Simulation summary

At the r2SCAN meta-GGA level, MgSc3GeN5 [Cm] shows a formation energy of -1.41 eV per atom.